r2SCAN gives HfTi2 in No. 189 a formation enthalpy of 0.03 eV atom⁻¹.
r2SCAN+D3(BJ) gives Ag2Ga2SSe3 in No. 160 a formation enthalpy of -0.07 eV atom⁻¹.
r2SCAN+D3(BJ) predicts that MoS4Zr in No. 8 has a formation enthalpy of -1.24 eV atom⁻¹.
PBEsol gives C3HfNbW in No. 107 a formation enthalpy of -0.49 eV atom⁻¹.
PBEsol gives CNb2Si in No. 31 a formation enthalpy of -0.45 eV atom⁻¹.
vdW-DF-cx predicts that MgHfPtPd in F-43m (remark: doubtful: it includes the strain energy of another functional's geometry) has a formation enthalpy of -0.87 eV atom⁻¹.
SCAN gives AgCuFr2S4 in No. 38 (remark: doubtful: it includes the strain energy of another functional's geometry) a formation enthalpy of -0.61 eV atom⁻¹.
OFR2 gives AuMg3Rh2 in No. 65 (remark: doubtful: it includes the strain energy of another functional's geometry) a formation enthalpy of -0.51 eV atom⁻¹.
MS1 predicts that BiInNa2Te4 in No. 10 has a formation enthalpy of -0.55 eV atom⁻¹.
PBEsol predicts that MgBiO3 in R3 has a formation enthalpy of -1.69 eV atom⁻¹.
optB86b-vdW predicts that Hf2SnPtTe8 in P3m1 (remark: doubtful: it includes the strain energy of another functional's geometry) has a formation enthalpy of -0.52 eV atom⁻¹.
HSE06 predicts that GaOTi in No. 129 has a formation enthalpy of -1.20 eV atom⁻¹.